Calculated properties

[DFT-r2SCAN] tetragonal InIr2Ti [P4/mmm], (110) slab, film thickness 4.2 Å: density of states within about 0.2 eV of the Fermi energy = 0.753 states/eV per atom
[DFT (LDA)] cubic Ge2Ir [Fm-3m], (110) slab, film thickness 16.7 Å: density of states within about 0.2 eV of the Fermi energy = 0.446 states/eV per atom
[r²SCAN+rVV10] monoclinic MgPPd3 [P21/m], (010) slab, film thickness 3.9 Å: density of states within about 0.2 eV of the Fermi energy = 0.377 states/eV per atom
[DFT-PBEsol] orthorhombic AsGa2InN2 [Imm2]: density of states within about 0.2 eV of the Fermi energy = 0.156 states/eV per atom
[HSEsol] Ta4NbMo5 [P4/mmm]: density of states within about 0.2 eV of the Fermi energy = 0.610 states/eV per atom
[HSEsol] tetragonal CuHf5Zn4 [P4/mmm], (101) slab, film thickness 9.5 Å: density of states within about 0.2 eV of the Fermi energy = 0.657 states/eV per atom
[GAM] tetragonal CaNRhSi [P4/nmm], (100) slab, film thickness 5.8 Å: density of states within about 0.2 eV of the Fermi energy = 0.297 states/eV per atom
[MS-B86bl] NbPd2Zr3, (110) surface slab, t_film ≈ 10 Å, surface ∥ parent {110}_cubic, outermost Pd → Pt: density of states within about 0.2 eV of the Fermi energy = 1.147 states/eV per atom